{"formula": "underdense amorphous InGaZnO4 of density 5.24 g/cm³", "case": "Zn atom (neighbours O at 1.86, 1.92 and 1.93 Å; nearest metal Zn at 3.06 Å), defect-free quenched configuration #1", "xc": "r²SCAN", "remark": "not checked against measurements; a learned potential made the glass", "Zn 1s BE shift (initial state only) vs. mean Zn BE of the defect-free film [eV]": 0.65}
{"formula": "amorphous mixed oxide of indium, gallium and zinc in the atomic proportions 1:3:6", "case": "Zn atom (bonded to 4 O; to 5 O without the defect; 2.01 Å from the defect) at an O vacancy holding one H (charge -1; as H on metal; the missing O was bonded to 1 Ga and 3 Zn; nearest metals Ga at 1.7 Å, Zn at 2.0 Å, Zn at 2.7 Å, Zn at 3.1 Å and Zn at 3.2 Å)", "xc": "r²SCAN", "remark": "not checked against measurements; a learned potential made the glass; it may ionize in a larger cell; metals trap two of the electrons, and in HSE06 such forms are almost never as stable as charge +1; without the cell's charged background, about 0.2 eV higher per unit of positive charge; with the core hole its sign may differ", "Zn 1s BE shift (initial state only) vs. mean Zn BE of the defect-free film [eV]": 0.55, "Zn 1s BE shift (initial state only, same atom, defective minus pristine) [eV]": 0.16}
{"formula": "amorphous indium-zinc oxide (1:3 In:Zn)", "case": "Zn atom (bonded to 4 O; 3.62 Å from the defect) at an O vacancy (charge 0; the missing O was bonded to 1 In and 3 Zn; nearest metals Zn at 1.7 Å, Zn at 1.9 Å, In at 2.2 Å, Zn at 2.4 Å and Zn at 3.1 Å)", "xc": "r²SCAN", "remark": "not checked against measurements; a learned potential made the glass; it may ionize in a larger cell; with the core hole its sign may differ", "Zn 1s BE shift (initial state only) vs. mean Zn BE of the defect-free film [eV]": -0.12, "Zn 1s BE shift (initial state only, same atom, defective minus pristine) [eV]": 0.01}